Calculated properties

At the r2SCAN+rVV10 level, BaMnSbF (space group No. 129) shows an effective hole mass parallel to the ab plane of 0.40 m_e.

At the r²SCAN level, CsCu(SO₄)₂ (space group No. 2) shows a hole mass m_h at 4° off the b-axis of 4.3 m_e and a hole eff. mass (5° from bc-plane normal) of 10 m_e.

According to r2SCAN+U, vanadium dioxide (space group No. 15) has an effective hole mass 13° away from the [101̄] direction of 1.8 m_e, an effective hole mass 19° away from the [101] direction of 3.5 m_e and a hole effective mass along b of 6.1 m_e.

According to r2SCAN+rVV10, Cr2Ta2O11 (space group R-3m) has an effective hole mass parallel to the ab plane of 2.3 m_e and an effective mass of holes in the c direction of 8.4 m_e.

According to r²SCAN, lanthanum scandate (space group No. 167) has an effective hole mass parallel to the ab plane of 1.5 m_e and an effective mass of holes in the c direction of 0.72 m_e.

According to r2SCAN+U, NaLiMnCl₆ (space group No. 149) has an effective hole mass parallel to the ab plane of 15 m_e and an effective mass of holes in the c direction of 4.2 m_e.

At the r²SCAN level, Na₂ReF₇ (space group No. 15) shows a hole effective mass along b of 14 m_e.

According to r²SCAN, Na₃MnCr₃S₈ (space group No. 166) has an effective hole mass parallel to the ab plane of 4.3 m_e and an effective mass of holes in the c direction of 21 m_e.

At the r2SCAN+rVV10 level, Rb₂Cr₂UTe₆ (space group No. 12) shows a hole effective mass along b of 0.50 m_e and an a-axis hole mass m_h,a of 4.0 m_e.

At the r2SCAN+rVV10 level, HgBeTe₂ (space group No. 8) shows a hole effective mass along b of 0.13 m_e, a hole effective mass at 23° from the normal to the ab plane of 0.54 m_e and a hole effective mass at 23° from the a axis of 3.7 m_e.

At the r2SCAN+rVV10 level, C₁₃H₁₆N₂O₃Pd (space group No. 2) shows a hole mass 22° off the (010) normal of 4.5 m_e, an effective hole mass 17° away from the [101] direction of 6.4 m_e and a hole effective mass at 19° from the a axis of 38 m_e.

According to r2SCAN+U, Mg3V2Si4O14 (space group C2/c) has an effective mass of holes in the c direction of 2.0 m_e.

At the r²SCAN level, Ba3WO6 (space group P-1) shows a hole eff. mass (7° from bc-plane normal) of 2.1 m_e, a hole effective mass at 12° from the normal to the ab plane of 9.6 m_e and a hole mass m_h at 13° off the b-axis of 12 m_e.

At the r2SCAN+rVV10 level, C₁₃H₉ClCu₂N₄ (space group No. 2) shows an effective hole mass 7° away from the [011] direction of 11 m_e and an effective hole mass 10° away from the [011̄] direction of 29 m_e.

According to r2SCAN+rVV10, CuAl2Cl8 (space group P21/c) has a hole effective mass along b of 5.0 m_e, an effective hole mass 5° away from the [101̄] direction of 25 m_e and a hole eff. mass (22° from bc-plane normal) of 42 m_e.

According to r2SCAN+rVV10, SrAgScTe₃ (space group No. 12) has a hole effective mass along b of 0.16 m_e, a hole effective mass at 12 degrees from the crystallographic c direction of 0.80 m_e and a hole eff. mass (12° from bc-plane normal) of 1.7 m_e.